DFT results

## ordered Ba₀.₅Sr₀.₅TiO₃ (Fm3̄m)
PBEsol results
remark: doubtful: the cell and its end members may not have kept one structure
ΔE_mix vs. Pm3̄m SrTiO₃ and Pm3̄m BaTiO₃: 7.574 meV per atom